Simulation summary

## the Σ7 (321)[-111] symmetric tilt grain boundary in fcc Cu, pulled along its normal at 0 K with the lateral lattice held, 50-site bicrystal 4.4 Å across at its narrowest with boundaries 12 Å apart, 450 eV cutoff, strain counted from the clean bicrystal's length, tension positive
r²SCAN results
remark: not fully relaxed
normal stress at 14.25% strain: 10.7 GPa
normal stress at 15% strain: 9.5 GPa